Within HSEsol+SOC, As1 Ge1 P1 Zn1 (Cc, no. 9) is found to have a bulk modulus B0 of 82 GPa. LiScSeTe (P3m1) was studied in DFT-PBEsol, where its bulk modulus B0 equals 41 GPa. As1 Cu3 Se4 (P-43m, no. 215) was studied in HSEsol, where its bulk modulus B0 equals 74 GPa. Within DFT-HSE06, As1 Ge1 Ru2 Y1 (I4mm, no. 107) is found to have a bulk modulus B0 of 157 GPa. Within PET-OMAD-S (machine-learned potential), Cs1 Ir1 S2 (R3m, no. 160) is found to have a bulk modulus B0 of 75 GPa. Within PET-OMat-S (machine-learned potential), caesium tetrachlorozincate (I4/mmm, no. 139) is found to have a bulk modulus B0 of 14 GPa. ordered Mg0.5Zn0.5Lu (Fm-3m, no. 225) was studied in DFT-PBEsol, where its bulk modulus B0 equals 58 GPa. Within DFT-PBEsol, Ba2 Sn1 Te3 (P-3m1, no. 164) is found to have a bulk modulus B0 of 36 GPa.